{"formula": "monoclinic Ba₄P₂O", "sg": "P2₁/c", "xc": "r²SCAN, from the elastic constants", "vL (polycrystal) [km/s]": 3.82, "polycrystalline shear wave velocity vs [km/s]": 2.09, "Debye temperature θD calculated from elastic constants [K]": 218}
{"formula": "monoclinic Nb₃SeS₃", "sg": "P2₁/m", "xc": "r²SCAN+rVV10", "charge-current spin polarization Pj (majority spin positive) [%]": 0.00, "root mean square Fermi velocity [10⁵ m/s]": 2.39, "minimum plasma energy ħω_p over all directions [eV]": 0.75, "ρ0λ [10⁻¹⁶ Ω m²]": 44.2, "ρλ figure of merit along the optimum axis [10⁻¹⁶ Ω m²]": 20.9, "ρ0λ along the worst transport axis [10⁻¹⁶ Ω m²]": 169.5}